formula; method; remark; exchange-mechanism migration barrier of the adatom at the surface [eV]
isolated Co adatom on Cu(100) whose top layer contains Sb at a fraction of 1/4; PBEsol; "not checked against measurements; the adatom is metastable, as it's lower once it enters or rearranges the surface; it may sink or react before it hops; the added element's arrangement is assumed"; 0.192